Computed values

initially bare amorphous HfO2 surface after substitution of 2 Br for each of 2.5 O atoms per nm², 1.20 nm² cell
functional: r2SCAN+rVV10
remark: a rebuilt layer, which a real surface needn't reach; one patch of a glass that a learned potential made
mean net atomic charge (Bader) before modification, surface Hf that gains 1 added Br neighbours: 2.67 e
post-modification mean Bader charge of surface Hf bound to 1 added Br: 2.66 e
initial mean bond distance to back-bonded O neighbors, intact bonds, for surface Hf that takes up 1 added Br: 2.128 Å
mean bond distance from surface Hf carrying 1 added Br to its back-bonded O neighbors, intact bonds, after modification: 2.104 Å

a rearranged form of amorphous Si3N4 with NH2 and NH, after adsorbing 5.2 HF per nm², 1.16 nm² cell
functional: r2SCAN+rVV10
remark: a rebuilt layer, which a real surface needn't reach; one patch of a glass that a learned potential made
mean net atomic charge (Bader) before modification, surface N that gains 1 added H neighbours: -2.39 e
post-modification mean Bader charge of surface N bound to 1 added H: -2.01 e
initial mean bond distance to back-bonded Si neighbors, intact bonds, for surface N that takes up 1 added H: 1.750 Å
mean bond distance from surface N carrying 1 added H to its back-bonded Si neighbors, intact bonds, after modification: 1.715 Å

HCl/AlN(10-10) (3.2 molecules nm⁻² adsorbed on the clean surface), 0.93 nm² cell
functional: r2SCAN+rVV10
mean net atomic charge (Bader) before modification, surface N that gains 1 added H neighbours: -2.42 e
post-modification mean Bader charge of surface N bound to 1 added H: -2.08 e
initial mean bond distance to back-bonded Al neighbors, intact bonds, for surface N that takes up 1 added H: 1.804 Å
mean bond distance from surface N carrying 1 added H to its back-bonded Al neighbors, intact bonds, after modification: 1.884 Å

monolayer MoS2 with 11.5 Cl per nm² adsorbed, 1.40 nm² cell
functional: r2SCAN+rVV10
remark: a rebuilt layer, which a real surface needn't reach
mean net atomic charge (Bader) before modification, surface Mo that gains 1 added Cl neighbours: 1.33 e
post-modification mean Bader charge of surface Mo bound to 1 added Cl: 1.39 e
initial mean bond distance to back-bonded S neighbors, intact bonds, for surface Mo that takes up 1 added Cl: 2.403 Å
mean bond distance from surface Mo carrying 1 added Cl to its back-bonded S neighbors, intact bonds, after modification: 2.389 Å